First-principles data

crystal & system & theory & remark & result \\
\hline
gaseous CrO2Cl & name: chlorodioxochromium & r2SCAN-D4//ωB97X-D3(BJ) & not checked against measurements; the double hybrid and the other functionals disagree & ionization energy without geometry relaxation 10.62 eV; adiabatic ionization potential 10.34 eV; VEA 2.70 eV; EA_adiab 3.12 eV \\
gaseous InMe2(OSiH3) & name: dimethyl(siloxo)indium & CCSD(T)//ωB97X-D3(BJ) & not checked against measurements & ionization energy without geometry relaxation 9.77 eV; adiabatic ionization potential 8.83 eV; EA_adiab 0.79 eV; vertical detachment energy (VDE) of the anion 1.72 eV \\
gaseous TaF3 & name: tantalum trifluoride & ωB97M-V//ωB97X-D3(BJ) & not checked against measurements & ionization energy without geometry relaxation 8.40 eV; adiabatic ionization potential 8.29 eV; VEA 0.34 eV; EA_adiab 0.69 eV \\
gaseous AsCl2(NEt2) & name: dichloro(diethylamino)arsine & r2SCAN-D4//ωB97X-D3(BJ) & not checked against measurements & ionization energy without geometry relaxation 8.58 eV; EA_adiab 1.43 eV; vertical detachment energy (VDE) of the anion 2.89 eV \\
gaseous SnMe2F & name: fluorodimethyltin & CCSD(T)//ωB97X-D3(BJ) & not checked against measurements & ionization energy without geometry relaxation 8.05 eV; adiabatic ionization potential 7.08 eV; VEA 1.56 eV; EA_adiab 2.17 eV; vertical detachment energy (VDE) of the anion 2.56 eV \\
gaseous WO & name: tungsten monoxide & r2SCAN-D4//ωB97X-D3(BJ) & not checked against measurements; a ground state's spin is unsure & ionization energy without geometry relaxation 7.59 eV; adiabatic ionization potential 7.58 eV \\
gaseous P(SiH3) & name: (silyl)phosphorus & r2SCAN-D4//ωB97X-D3(BJ) & not checked against measurements & ionization energy without geometry relaxation 9.68 eV; adiabatic ionization energy (AIE) including structural rearrangement of the cation 8.08 eV; VEA 1.46 eV; EA_adiab 1.65 eV; vertical detachment energy (VDE) of the anion 1.75 eV \\
gaseous Sb(CF3)2 & name: bis(trifluoromethyl)antimony & r2SCAN-D4//ωB97X-D3(BJ) & not checked against measurements & ionization energy without geometry relaxation 9.42 eV; adiabatic ionization energy (AIE) including structural rearrangement of the cation 8.57 eV; VEA 2.14 eV; EA_adiab 2.33 eV; vertical detachment energy (VDE) of the anion 2.44 eV \\